compound & space group & method & result \\
\hline
tetragonal ThMnSi$_{3}$ & I4mm & r2SCAN & largest local moment 1.40 Bohr magnetons; net magnetization 0.15 T; magnitude of the spin polarisation of the Fermi-level density of states 0.0 %; FM stabilisation energy against the most favourable competing order 12 meV per magnetic atom \\
monoclinic Lu$_{2}$MgPtO$_{6}$ & P2$_{1}$/c & r2SCAN & formation energy -2.74 eV/atom \\
PdAs2 & Pa-3 & r2SCAN & shear modulus of elasticity 65 GPa; modulus of elasticity 166 GPa \\
hexagonal BaTaSe$_{3}$ & P6$_{3}$/mmc & PBE & formation energy -1.30 eV/atom \\